DFT results

orthorhombic PtPd₃ (Cmmm) was studied in OFR2, where its atomic volume equals 14.7 Å³ per atom.

trigonal IrNiCu (P3m1) (constrained to the CoNiCu lattice) was studied in r²SCAN, where its D(E) averaged from about 0.2 eV below to about 0.2 eV above EF equals 0.746 states/eV per atom, its Fermi velocity averaged over the Fermi surface equals 4.035 10⁵ m/s, its spin polarisation in the vicinity of the Fermi level equals -16.59 % and its maximum atom-resolved spin moment equals 0.661 μ_B.

cubic CaSrGe (F4̄3m) was studied in r²SCAN, where its direction-averaged hole mass mh (harmonic mean) equals 0.629 mₑ.

Within HSE06, ZnSiSb2 (I-42d) is found to have a calculated band-gap energy of 1.18 eV.

Within PBEsol, Rb2AsOF5 (I4mm) (+0.5% biaxial strain in the (110) plane) is found to have an atomic volume of 17.6 Å³ per atom.

cubic Ti₄O (Pm3̄m) (constrained to the Zr₄O lattice) was studied in PBEsol+DMFT, where its largest paramagnetic-state d-shell local moment at long times equals 0.455 μ_B, its highest instantaneous on-site magnetic moment of the d electrons equals 1.769 μ_B and its quasiparticle mass enhancement equals 1.455.

tetragonal AgCu₂Ga (P4/mmm) (constrained to the RhCu₂Ga lattice) was studied in SCAN, where its D(E) averaged from about 0.2 eV below to about 0.2 eV above EF equals 0.262 states/eV per atom and its Fermi velocity averaged over the Fermi surface equals 11.50 10⁵ m/s.

Cd2HgZnS4 (Amm2) was studied in Stillinger-Weber (force field), where its B0 equals 66 GPa.